{"formula": "a-InGaZnO (In:Ga:Zn = 2:1:1)", "case": "Ga atom (bonded to 5 O; to 4 O without the defect; 3.90 Å from the defect) at an O vacancy (charge 0; the missing O was bonded to 2 In and 1 Ga; nearest metals Ga at 1.6 Å, In at 1.7 Å, In at 2.2 Å, Zn at 3.8 Å and In at 3.9 Å)", "xc": "LAK on r2SCAN geometries", "remark": "such values missed their lab check; a learned potential made the glass", "⁷¹Ga C_Q [MHz]": 26.2}